Calculated properties

Compound  System  Functional  Remark  Result
the gas-phase protolysis SiHCl3 + CH3C(O)OH → SiCl3OC(CH3)(O) + H2  -  transition-state theory with Eckart tunneling on r²SCAN-D4//ωB97X-D3(BJ)  the same calculation in ωB97M-V missed its lab check on rates  log10 of the rate constant in cm³ molecule⁻¹ s⁻¹ (100 °C, high-pressure limit) -23.7; log10 of the rate constant in cm³ molecule⁻¹ s⁻¹ (200 °C, high-pressure limit) -21.9; log10 of the rate constant in cm³ molecule⁻¹ s⁻¹ (300 °C, high-pressure limit) -20.7; log10 of the rate constant in cm³ molecule⁻¹ s⁻¹ (400 °C, high-pressure limit) -19.9
the gas-phase oxidative addition RuCl2(CO)2 + H2O → RuH(OH)Cl2(CO)2  -  transition-state theory with Eckart tunneling on CCSD(T)//ωB97X-D3(BJ)  the same calculation in ωB97M-V missed its lab check on rates; may be far slower at low pressure; the pair may be trapped as a complex; its basis overbinds saddles with such heavy atoms, so the barrier is probably too low  log10 of the rate constant in cm³ molecule⁻¹ s⁻¹ (100 °C, high-pressure limit) -29.8; log10 of the rate constant in cm³ molecule⁻¹ s⁻¹ (200 °C, high-pressure limit) -26.3; log10 of the rate constant in cm³ molecule⁻¹ s⁻¹ (300 °C, high-pressure limit) -24.0; log10 of the rate constant in cm³ molecule⁻¹ s⁻¹ (400 °C, high-pressure limit) -22.4
gas-phase formation of W(CH3)5Br and CH4 from W(CH3)6 and HBr by protonolysis  -  transition-state theory with Eckart tunneling on PW6B95-D3(BJ)//ωB97X-D3(BJ)  the same calculation in ωB97M-V missed its lab check on rates  log10 of the rate constant in cm³ molecule⁻¹ s⁻¹ (100 °C, high-pressure limit) -18.6; log10 of the rate constant in cm³ molecule⁻¹ s⁻¹ (200 °C, high-pressure limit) -17.7; log10 of the rate constant in cm³ molecule⁻¹ s⁻¹ (300 °C, high-pressure limit) -17.0; log10 of the rate constant in cm³ molecule⁻¹ s⁻¹ (400 °C, high-pressure limit) -16.6
gas-phase oxidative addition CuCp + SiH4 → CuH(SiH3)Cp  -  transition-state theory with Eckart tunneling on ωB97M-V//ωB97X-D3(BJ)  this method missed its lab check on rates; part of the path wasn't followed, so the barrier may be higher; needs a change of spin, so may be far slower; may be far slower at low pressure; a path in another spin may be far faster  log10 of the rate constant in cm³ molecule⁻¹ s⁻¹ (100 °C, triplet path, high-pressure limit) -39.5; log10 of the rate constant in cm³ molecule⁻¹ s⁻¹ (200 °C, triplet path, high-pressure limit) -33.5; log10 of the rate constant in cm³ molecule⁻¹ s⁻¹ (300 °C, triplet path, high-pressure limit) -29.6; log10 of the rate constant in cm³ molecule⁻¹ s⁻¹ (400 °C, triplet path, high-pressure limit) -26.8
gas-phase ligand exchange SiH(N(CH3)2)3 + GeH4 ⟶ SiH2(N(CH3)2)2 + GeH3N(CH3)2  -  transition-state theory with Eckart tunneling on ωB97M-V//ωB97X-D3(BJ)  not checked against measurements  log10 of the rate constant in cm³ molecule⁻¹ s⁻¹ (100 °C, high-pressure limit) -34.2; log10 of the rate constant in cm³ molecule⁻¹ s⁻¹ (200 °C, high-pressure limit) -30.0; log10 of the rate constant in cm³ molecule⁻¹ s⁻¹ (300 °C, high-pressure limit) -27.2; log10 of the rate constant in cm³ molecule⁻¹ s⁻¹ (400 °C, high-pressure limit) -25.3
gas-phase protolysis MnCp2 + PH3 → Mn(PH2)Cp + CpH  -  transition-state theory with Eckart tunneling on PW6B95-D3(BJ)//ωB97X-D3(BJ)  the same calculation in ωB97M-V missed its lab check on rates; a ground state's spin is unsure  log10 of the rate constant in cm³ molecule⁻¹ s⁻¹ (100 °C, high-pressure limit) -26.8; log10 of the rate constant in cm³ molecule⁻¹ s⁻¹ (200 °C, high-pressure limit) -23.9; log10 of the rate constant in cm³ molecule⁻¹ s⁻¹ (300 °C, high-pressure limit) -22.0; log10 of the rate constant in cm³ molecule⁻¹ s⁻¹ (400 °C, high-pressure limit) -20.6
gas-phase formation of MoOClI3 and HCl from MoOCl2I2 and HI by protonolysis  -  transition-state theory with Eckart tunneling on PBE0-D3(BJ)//ωB97X-D3(BJ)  the same calculation in ωB97M-V missed its lab check on rates  log10 of the rate constant in cm³ molecule⁻¹ s⁻¹ (100 °C, high-pressure limit) -18.6; log10 of the rate constant in cm³ molecule⁻¹ s⁻¹ (200 °C, high-pressure limit) -17.6; log10 of the rate constant in cm³ molecule⁻¹ s⁻¹ (300 °C, high-pressure limit) -17.0; log10 of the rate constant in cm³ molecule⁻¹ s⁻¹ (400 °C, high-pressure limit) -16.5
gas-phase protolysis Rh(EtCp)(cod) + HCOOH → Rh(HCOO)(cod) + EtCpH  EtCpH: 1-ethylcyclopentadiene, cod: 1,5-cyclooctadiene  transition-state theory with Eckart tunneling on r²SCAN-D4//ωB97X-D3(BJ)  the same calculation in ωB97M-V missed its lab check on rates; part of the path wasn't followed, so the barrier may be higher  log10 of the rate constant in cm³ molecule⁻¹ s⁻¹ (100 °C, high-pressure limit) -25.2; log10 of the rate constant in cm³ molecule⁻¹ s⁻¹ (200 °C, high-pressure limit) -23.1; log10 of the rate constant in cm³ molecule⁻¹ s⁻¹ (300 °C, high-pressure limit) -21.6; log10 of the rate constant in cm³ molecule⁻¹ s⁻¹ (400 °C, high-pressure limit) -20.6
gas-phase formation of Ta(CH3O)3Br2 and HBr from Ta(CH3O)2Br3 and CH3OH by protonolysis  -  transition-state theory with Eckart tunneling on PW6B95-D3(BJ)//ωB97X-D3(BJ)  the same calculation in ωB97M-V missed its lab check on rates  log10 of the rate constant in cm³ molecule⁻¹ s⁻¹ (100 °C, high-pressure limit) -15.2; log10 of the rate constant in cm³ molecule⁻¹ s⁻¹ (200 °C, high-pressure limit) -15.1; log10 of the rate constant in cm³ molecule⁻¹ s⁻¹ (300 °C, high-pressure limit) -15.0; log10 of the rate constant in cm³ molecule⁻¹ s⁻¹ (400 °C, high-pressure limit) -14.9
gas-phase reaction CH3CH2OH + SiCl(OSiH3)3 → HCl + Si(OSiH3)3(OCH2CH3)  second reactant: a molecular model of a chloride; surface modeled: silica  transition-state theory with Eckart tunneling on ωB97M-V//ωB97X-D3(BJ)  not checked against measurements  log10 of the rate constant in cm³ molecule⁻¹ s⁻¹ (100 °C, high-pressure limit) -23.3; log10 of the rate constant in cm³ molecule⁻¹ s⁻¹ (200 °C, high-pressure limit) -21.8; log10 of the rate constant in cm³ molecule⁻¹ s⁻¹ (300 °C, high-pressure limit) -20.8; log10 of the rate constant in cm³ molecule⁻¹ s⁻¹ (400 °C, high-pressure limit) -20.0
gas-phase reaction HfCpCl3 + B(OH)(OSiH3)2 → Hf(OB(OSiH3)2)Cl3 + CpH  second reactant: a molecular model of boron's hydroxyl; surface modeled: silica  transition-state theory with Eckart tunneling on PW6B95-D3(BJ)//ωB97X-D3(BJ)  not checked against measurements; another of the model's groups binds in the highest saddle, which may lie too low; part of the path wasn't followed, so the barrier may be higher  log10 of the rate constant in cm³ molecule⁻¹ s⁻¹ (100 °C, high-pressure limit) -26.1; log10 of the rate constant in cm³ molecule⁻¹ s⁻¹ (200 °C, high-pressure limit) -24.2; log10 of the rate constant in cm³ molecule⁻¹ s⁻¹ (300 °C, high-pressure limit) -23.0; log10 of the rate constant in cm³ molecule⁻¹ s⁻¹ (400 °C, high-pressure limit) -22.0
gas-phase ligand exchange Rh(Me-amd)(CO)2 + SiH2Cl2 → RhCl(CO)2 + SiH2ClN(C(CH3)(NCH3))(CH3)  Me-amd: N,N'-dimethylacetamidinate  transition-state theory with Eckart tunneling on PBE0-D3(BJ)//ωB97X-D3(BJ)  not checked against measurements; a lower saddle may exist  log10 of the rate constant in cm³ molecule⁻¹ s⁻¹ (100 °C, high-pressure limit) -19.8; log10 of the rate constant in cm³ molecule⁻¹ s⁻¹ (200 °C, high-pressure limit) -19.1; log10 of the rate constant in cm³ molecule⁻¹ s⁻¹ (300 °C, high-pressure limit) -18.6; log10 of the rate constant in cm³ molecule⁻¹ s⁻¹ (400 °C, high-pressure limit) -18.2
vapor-phase reaction of the amidinate Rh(Me-amd)(CO)2 with CH4 yielding RhH(Me-amd)(CH3)(CO)2  Me-amd: N,N'-dimethylacetamidinate  transition-state theory with Eckart tunneling on PW6B95-D3(BJ)//ωB97X-D3(BJ)  the same calculation in ωB97M-V missed its lab check on rates; may be far slower at low pressure  log10 of the rate constant in cm³ molecule⁻¹ s⁻¹ (100 °C, high-pressure limit) -36.9; log10 of the rate constant in cm³ molecule⁻¹ s⁻¹ (200 °C, high-pressure limit) -31.8; log10 of the rate constant in cm³ molecule⁻¹ s⁻¹ (300 °C, high-pressure limit) -28.4; log10 of the rate constant in cm³ molecule⁻¹ s⁻¹ (400 °C, high-pressure limit) -26.0
gas-phase ligand redistribution reaction SiH(CH3)2(N(CH3)2) + Al(CH3)3 → Si(CH3)3(N(CH3)2) + AlH(CH3)2  -  transition-state theory with Eckart tunneling on r²SCAN-D4//ωB97X-D3(BJ)  not checked against measurements  log10 of the rate constant in cm³ molecule⁻¹ s⁻¹ (100 °C, high-pressure limit) -26.7; log10 of the rate constant in cm³ molecule⁻¹ s⁻¹ (200 °C, high-pressure limit) -24.7; log10 of the rate constant in cm³ molecule⁻¹ s⁻¹ (300 °C, high-pressure limit) -23.3; log10 of the rate constant in cm³ molecule⁻¹ s⁻¹ (400 °C, high-pressure limit) -22.3
gas-phase formation of SiH2F2 and HCl from SiH2ClF and HF by protonolysis  -  transition-state theory with Eckart tunneling on PW6B95-D3(BJ)//ωB97X-D3(BJ)  the same calculation in ωB97M-V missed its lab check on rates  log10 of the rate constant in cm³ molecule⁻¹ s⁻¹ (100 °C, high-pressure limit) -25.9; log10 of the rate constant in cm³ molecule⁻¹ s⁻¹ (200 °C, high-pressure limit) -23.1; log10 of the rate constant in cm³ molecule⁻¹ s⁻¹ (300 °C, high-pressure limit) -21.3; log10 of the rate constant in cm³ molecule⁻¹ s⁻¹ (400 °C, high-pressure limit) -20.0
gas-phase reaction of AlH(CH3)2 with HN(CH3)2 to form Al(N(CH3)2)(CH3)2 by proton transfer and H2 elimination  -  transition-state theory with Eckart tunneling on CCSD(T)//ωB97X-D3(BJ)  the same calculation in ωB97M-V missed its lab check on rates  log10 of the rate constant in cm³ molecule⁻¹ s⁻¹ (100 °C, high-pressure limit) -14.8; log10 of the rate constant in cm³ molecule⁻¹ s⁻¹ (200 °C, high-pressure limit) -14.8; log10 of the rate constant in cm³ molecule⁻¹ s⁻¹ (300 °C, high-pressure limit) -14.7; log10 of the rate constant in cm³ molecule⁻¹ s⁻¹ (400 °C, high-pressure limit) -14.6
gas-phase formation of GeCl3OOH and HCl from GeCl4 and H2O2 by protonolysis  -  transition-state theory with Eckart tunneling on PBE0-D3(BJ)//ωB97X-D3(BJ)  the same calculation in ωB97M-V missed its lab check on rates  log10 of the rate constant in cm³ molecule⁻¹ s⁻¹ (100 °C, high-pressure limit) -26.2; log10 of the rate constant in cm³ molecule⁻¹ s⁻¹ (200 °C, high-pressure limit) -23.5; log10 of the rate constant in cm³ molecule⁻¹ s⁻¹ (300 °C, high-pressure limit) -21.8; log10 of the rate constant in cm³ molecule⁻¹ s⁻¹ (400 °C, high-pressure limit) -20.5
insertion reaction AlF3 + GeH2 → Al(GeH2F)F2 in the gas phase  -  transition-state theory with Eckart tunneling on ωB97M-V//ωB97X-D3(BJ)  this method missed its lab check on rates; overstated, as the saddle lies below the reactants; may be far slower at low pressure  log10 of the rate constant in cm³ molecule⁻¹ s⁻¹ (100 °C, high-pressure limit) -9.5; log10 of the rate constant in cm³ molecule⁻¹ s⁻¹ (200 °C, high-pressure limit) -9.5; log10 of the rate constant in cm³ molecule⁻¹ s⁻¹ (300 °C, high-pressure limit) -9.8; log10 of the rate constant in cm³ molecule⁻¹ s⁻¹ (400 °C, high-pressure limit) -10.2
the gas-phase ligand exchange MoF5 + BCl3 → MoClF4 + BCl2F  -  transition-state theory with Eckart tunneling on ωB97M-V//ωB97X-D3(BJ)  not checked against measurements; overstated, as the saddle lies below the reactants  log10 of the rate constant in cm³ molecule⁻¹ s⁻¹ (100 °C, high-pressure limit) -13.0; log10 of the rate constant in cm³ molecule⁻¹ s⁻¹ (200 °C, high-pressure limit) -13.4; log10 of the rate constant in cm³ molecule⁻¹ s⁻¹ (300 °C, high-pressure limit) -13.7; log10 of the rate constant in cm³ molecule⁻¹ s⁻¹ (400 °C, high-pressure limit) -13.8
gas-phase formation of TiHCl3 and Si(CH3)4 from Ti(CH3)Cl3 and SiH(CH3)3 via ligand exchange  -  transition-state theory with Eckart tunneling on ωB97M-V//ωB97X-D3(BJ)  not checked against measurements  log10 of the rate constant in cm³ molecule⁻¹ s⁻¹ (100 °C, high-pressure limit) -33.3; log10 of the rate constant in cm³ molecule⁻¹ s⁻¹ (200 °C, high-pressure limit) -29.7; log10 of the rate constant in cm³ molecule⁻¹ s⁻¹ (300 °C, high-pressure limit) -27.2; log10 of the rate constant in cm³ molecule⁻¹ s⁻¹ (400 °C, high-pressure limit) -25.5
the gas-phase oxidative addition Co(CO)2(NO) + HBr → CoHBr(CO)2(NO)  -  transition-state theory with Eckart tunneling on PBE0-D3(BJ)//ωB97X-D3(BJ)  the same calculation in ωB97M-V missed its lab check on rates; spin-contaminated; overstated, as the saddle lies below the reactants; may be far slower at low pressure  log10 of the rate constant in cm³ molecule⁻¹ s⁻¹ (100 °C, high-pressure limit) -11.5; log10 of the rate constant in cm³ molecule⁻¹ s⁻¹ (200 °C, high-pressure limit) -11.9; log10 of the rate constant in cm³ molecule⁻¹ s⁻¹ (300 °C, high-pressure limit) -12.1; log10 of the rate constant in cm³ molecule⁻¹ s⁻¹ (400 °C, high-pressure limit) -12.3
the gas-phase protolysis WOFI3 + HI → WOI4 + HF  -  transition-state theory with Eckart tunneling on PW6B95-D3(BJ)//ωB97X-D3(BJ)  the same calculation in ωB97M-V missed its lab check on rates  log10 of the rate constant in cm³ molecule⁻¹ s⁻¹ (100 °C, high-pressure limit) -20.3; log10 of the rate constant in cm³ molecule⁻¹ s⁻¹ (200 °C, high-pressure limit) -19.0; log10 of the rate constant in cm³ molecule⁻¹ s⁻¹ (300 °C, high-pressure limit) -18.2; log10 of the rate constant in cm³ molecule⁻¹ s⁻¹ (400 °C, high-pressure limit) -17.6
gas-phase silylation Ir(cod)Cp + SiH4 → Ir(SiH3)(cod) + CpH  cod: 1,5-cyclooctadiene  transition-state theory with Eckart tunneling on ωB97M-V//ωB97X-D3(BJ)  not checked against measurements; in ωB97M-V at 300 °C it's limited by the products' separation, so only an upper bound; a lower saddle may exist  log10 of the rate constant in cm³ molecule⁻¹ s⁻¹ (100 °C, high-pressure limit) -35.8; log10 of the rate constant in cm³ molecule⁻¹ s⁻¹ (200 °C, high-pressure limit) -29.6; log10 of the rate constant in cm³ molecule⁻¹ s⁻¹ (300 °C, high-pressure limit) -25.7; log10 of the rate constant in cm³ molecule⁻¹ s⁻¹ (400 °C, high-pressure limit) -23.5
gas-phase reaction CpIn + CH3CH2OH → In(CH3CH2O) + C5H6  -  transition-state theory with Eckart tunneling on ωB97M-V//ωB97X-D3(BJ)  this method missed its lab check on rates  log10 of the rate constant in cm³ molecule⁻¹ s⁻¹ (100 °C, high-pressure limit) -22.9; log10 of the rate constant in cm³ molecule⁻¹ s⁻¹ (200 °C, high-pressure limit) -21.0; log10 of the rate constant in cm³ molecule⁻¹ s⁻¹ (300 °C, high-pressure limit) -19.8; log10 of the rate constant in cm³ molecule⁻¹ s⁻¹ (400 °C, high-pressure limit) -18.9